Crystal	Symmetry	System	Theory	Result
InVO(PO4)	#2	-	r2SCAN+U	one-dimensional rms displacement of In atoms at 0 K 0.036 Å; one-dimensional rms displacement of V atoms at 0 K 0.037 Å; one-dimensional rms displacement of P atoms at 0 K 0.038 Å; one-dimensional rms displacement of O atoms at 0 K 0.055 Å
gallium(II) sulfide	#166	hole-type charge carriers	PBEsol on HSE06 bands	m*_DOS (all valleys, 300 K) 1.1 m₀; effective DOS N_eff (T = 300 K) 2.7 ×10¹⁹ per cm³; calculated Seebeck coefficient S at room temperature and 1 × 10¹⁸ cm⁻³ 440 uV/K; modelled peak thermoelectric power factor at room temperature 7.3 μW/(cm K²); ε_inf 5.70; εs 8.0
Sr4(CN2)N2	#62	conduction-band electrons	HSE06+SOC	thermoelectric power at 900 K and a carrier density of 1e+18 cm⁻³ -536 uV/K; thermoelectric power at 900 K and a carrier density of 1e+19 cm⁻³ -340 uV/K; thermoelectric power at 900 K and a carrier density of 1e+20 cm⁻³ -156 uV/K
yttrium aluminum nitride Y3AlN	#221	-	r2SCAN	energy below which phonons contribute half of the electrical resistivity at 77 K 17 meV